Crystal & Space group & System & Method & Lowest optical phonon frequency at Γ (imaginary shown as negative) [1/cm] \\
\hline
CuO & P42/mmc & uniaxial ε_[100] = -2.4%, ε_⊥ = 0 & DFT-HSE06 & 168.2 \\
Al7N2P4As & R3m & - & DFT-PBEsol & 48.30 \\
Cu2SnSb & R-3m & - & DFT-PBEsol & 90.70 \\
rutile SnO2 & P42/mnm & +2.4% shear strain between [001] and [110] & rigid-ion Morse (force field) & 171.2 \\
WGe2 & I4/mmm & +1% isotropic strain within the (001) plane & DFT-PBEsol & 162.3 \\
Ti6HfAl & P-6m2 & -0.5% isotropic strain within the (0001) plane & DFT-HSE06 & -85.26 \\
B2NAs & R3m & constrained to the B2NP lattice & PET-OMat-S (machine-learned potential) & 125.3 \\
Sr2Ca2IBr7 & Cm & - & HSE06+D3(BJ) & 26.90 \\